We ran DD-RSH-CAM on an Au_Al center in ordered Ga0.25Al0.75P (P-43m) (atomically ordered alloy) and found that its nearest-neighbor Au-P distance (charge state -2) is 2.44 Å and its displacement of Au from the lattice site in charge state -2 is 0.01 Å.